## reaction in water with HCl and Si(NH2)3(N(SiH3)2) as reactants and SiCl(NH2)3 and SiH3(NHSiH3) as products, 1 mol dm⁻³ in pure water, undissociated forms, no explicit solvent
r2SCAN-D4/SMD//B3LYP-D4 results
remark: checked against only a few measurements
Gibbs energy of reaction at 25 °C: -48.2 kJ/mol